DFT results

Within DFT (r2SCAN), LaZn3As3 [Pnma] is found to have a magnetic moment per atom of 0.00 Bohr magnetons per atom.
AgRh2S4 [Fd-3m] was studied in DFT (r2SCAN), where its magnetic moment per atom equals 0.00 Bohr magnetons per atom.
AgO [P42/nbc] was studied in DFT (r2SCAN), where its magnetic moment per atom equals 0.00 Bohr magnetons per atom.
Within r2SCAN+rVV10, manganese thiophosphate [C2/m] is found to have a magnetic moment per atom of 0.00 Bohr magnetons per atom.
Within r2SCAN+rVV10, ZrCd7Sn8Sb8As8 [P1] is found to have a magnetic moment per atom of 0.00 Bohr magnetons per atom.
PbCd7Be8O16 [I-4] was studied in r2SCANh, where its magnetic moment per atom equals 0.00 Bohr magnetons per atom.
Li6Ni7 [R-3m] was studied in DFT (r2SCAN) (remark: the magnetic order is undecided), where its magnetic moment per atom equals 0.00 Bohr magnetons per atom.
KZn2F6 [P-31m] was studied in DFT (r2SCAN) (remark: the magnetic order is undecided), where its magnetic moment per atom equals 0.11 Bohr magnetons per atom.
Hf3SiN2 [P63/mmc] was studied in DFT (r2SCAN), where its magnetic moment per atom equals 0.00 Bohr magnetons per atom.
Within B3LYP, Pb8HfTi15O48 [Cm] is found to have a magnetic moment per atom of 0.00 Bohr magnetons per atom.
Within r2SCAN+rVV10, rhombohedral caesium germanium iodide is found to have a magnetic moment per atom of 0.00 Bohr magnetons per atom.
LiNiSnO4 [Imma] was studied in hybrid DFT (HSE06) (remark: the magnetic order is undecided), where its magnetic moment per atom equals 0.14 Bohr magnetons per atom.